Calculations on a substrate-free ZrO2 film 6 cation layers thick, cut parallel to the (010) plane of the monoclinic P21/c crystal (with 1 × (O replaced by 2 F) on each face per 27 Å² cell) with HSE06 on r2SCAN+rVV10 geometries (remark: not checked against measurements) yield a specific surface energy (mean of both faces, relative to the crystal and free HF and H2O at 0 K) of 0.14 J m⁻², a relative energy ΔE with the bulk m-phase (P21/c) and isolated HF and H2O at 0 K as reference states of 40.4 meV per cation, a ΔE_rxn per O exchanged for 2 F (clean-slab reference, HF consumed, H2O formed, negative if favored) of -1.926 eV, an absolute vacuum-level difference between the two surfaces of 0.00 eV and an ionisation potential shift relative to the clean slab (measured from the bulk valence band maximum, averaged over the two faces) of 0.19 eV. Calculations on one adsorbed Pt atom on an Ru(0001) substrate with r2SCAN+rVV10 yield a distance to the closest Ru atom at the transition state for the easiest surface hop of 2.48 Å, an elevation above the unadsorbed surface's outermost atom at the activated state of the easiest hop of 2.03 Å, a QTAIM (Bader) charge at the saddle point of the lowest-barrier hop of -0.40 e and an abs(ms) of the adatom from Hirshfeld partitioning, saddle point of the lowest-barrier hop of 0.00 μB. Calculations on an O atom (in C2H6AlO3; bonded to 2 O) of the adsorbed product of the step O-AlMe2* + O3 → O-AlMe(CH2-OOOH)* (earlier: AlMe3 monomer binds at O-H and loses Me as CH4) on α-cristobalite SiO2(101) with 4.9 single silanols per nm² (coverage 0.61 per nm²) with r2SCAN ΔSCF on r2SCAN+rVV10 geometries (remark: not checked against measurements; the product may have lower forms; less sure, as electrons probably drifted into a level that the hole pulls down) yield a core-level O 1s binding-energy shift (relative to O bonded to 2 O in gaseous O3) of -6.88 eV and a final-state (screening) part of the O 1s shift (relative to O bonded to 2 O in gaseous O3) of -1.97 eV. Calculations on Ir on W's site in amorphous W36Si14N50 (mean over sites) with RPBE on r2SCAN geometries (remark: not checked against measurements; a learned potential made the glass; some hops don't start from their lowest state; some hops end in hardly any well; only 2 sites gave a value; sites were chosen for an easy hop of the host's atom) yield a ΔEa vs W self-diffusion, vacancy hop (barrier difference − binding) of -0.02 eV. With ωB97X-D3(BJ), we obtain for gaseous NiF2⁻ (doublet, anion of: nickel difluoride) a center–ligand internuclear distance R(Ni–F) of 1.812 Å and a F–Ni–F angle of 180 °. With PBE0-D3(BJ)//ωB97X-D3(BJ), we obtain for the gas-phase dissociative ionization e⁻ + InMe2(OtBu) → InMe2 + OtBu⁺ (rearranged) + 2 e⁻ (remark: not checked against measurements) a thermochemical threshold at 0 K of 9.19 eV. With ωB97M-V/SMD//B3LYP-D4 with no outer waters, we obtain for the aqueous [VCl2(H2O)4]⁺ ion (octahedral, triplet) a lowest V–Cl Wiberg bond index of 0.58, a highest vanadium–chlorine Wiberg bond order of 0.59, a WBI_min(V–OH2) of 0.34 and a largest Wiberg index between vanadium and any aqua ligand of 0.37. With B2GP-PLYP-D3(BJ)//ωB97X-D3(BJ), we obtain for the gas-phase dissociation MoCpBr → MoBr + Cp (remark: not checked against measurements) a bond dissociation energy at 0 K of 4.08 eV. Calculations on Sc on Si's site paired with one Si vacancy in ScSi [Cmcm] with RPBE (remark: the same calculation in r2SCAN missed its lab check on diffusion in compounds) yield a migration barrier along the c axis relative to the lowest metastable state on the path of 0.75 eV. Calculations on an O atom (of a hydroxyl; neighbours Zn at 1.97 Å (which has 4 O), In at 2.15 Å (5 O); H at 0.970 Å; 0.97 Å from the defect) at interstitial H (charge +1; as a hydroxyl; nearest metals Zn at 2.5 Å, In at 2.5 Å, Zn at 2.8 Å, In at 2.8 Å and Zn at 2.8 Å) in a-In–Ga–Zn–O with cation ratio In:Ga:Zn = 1:3:6 (1 eV broadening, energy scale calibrated to ZnO's measured peak) with r2SCAN with half a core hole (remark: not checked against measurements; a learned potential made the glass) yield a X-ray absorption cross-section σ at O K-edge peak 1 of 2 of 0.58 Mb and an O K-edge absorption cross section at the 2nd of 2 peaks of 1.82 Mb. Calculations on K at an interstitial site in rutile TiO2 [#136] (in the growth that favours it most, with chemical potentials relative to the elements of -1.8 eV for K) with r2SCAN with HSE06 band edges + a polaron self-interaction correction (remark: a lower state may be missing; not checked against measurements) yield a formation energy (charge 0, Fermi level at VBM) of 5.31 eV. With a mean-field microkinetic model on RPBE//rev-vdW-DF2 (worse than guessing on published processes), we obtain for thermal atomic layer deposition of IrSi on the silicon-terminated (011) surface of IrSi (lattice parameters b < a < c) from Ir(Me-amd)(CO)2 followed by SiH4 (doses: 10 Pa for 2 s then 100 Pa for 10 s, with 5 s purges, Me-amd: N,N'-dimethylacetamidinate) (remark: this model missed its lab check; growth from the precursor alone may be false; the precursor already loosens a ligand as it lands; the model has no sink for the precursor's carbon, so any that stays limits growth; unlimited, CVD-like growth from an endless supply of gas, off the film's composition, with solid C favoured; the amount may depend on the film's assumed reach) a net Ir growth per cycle at 300 °C of 5.0 atoms/nm² and a net Si growth per cycle at 300 °C of 7.2 atoms/nm². Calculations on AlEt3 adsorbed on amorphous HfO2 with 6.7 OH per nm² (coverage 0.84 per nm², intact) with r2SCAN+rVV10 (remark: not checked against measurements; one small patch, and a learned potential made the glass; counts from the monomer, though the vapour can be largely dimers) yield an adsorption energy (negative if bound) of -2.01 eV. Calculations on F interstitial in an amorphous In-Zn mixed oxide (In:Zn = 1:2 by moles of metal) (at a site where it rests at charge -1 as a fluoride ion, with F bonded to In at 2.19 Å, In at 2.34 Å, Fermi level at the conduction band minimum, against ½F2) with DFT (r2SCAN) (remark: a learned potential made the glass; not checked against measurements; one site in one model) yield an energy required to form the defect in charge state -1 of -3.33 eV. With r2SCAN+rVV10, we obtain for Cd single atom on pristine 1H-phase MoSe2 monolayer, free-standing (remark: this method missed its lab check) a depth of the deepest binding site below the free-atom energy (positive if bound) of 0.25 eV, an energy of the transition state for crossing the sheet, with the free atom as zero of 4.89 eV, an energy at the most stable site relative to bulk Cd of 1.08 eV and a transition-state energy for passing through the sheet, relative to bulk Cd of 6.21 eV. Calculations on an oxygen divacancy (V_{O}–V_{O}) in O1 Zn1 (net spin 1 μB at charge +3 and 0 μB at charge +2) with DFT (r2SCAN) (remark: one charge is never the lowest (negative U); the pair isn't bound at some charges; one charge would lose its carrier to a band; from an extrapolated curve; such barriers missed their lab check, and real ones can be far lower) yield a ΔEb for e⁻ capture (Marcus), initial charge state +3 of 0.27 eV and an Eb (Marcus), hole capture, q = +2 of 0.52 eV.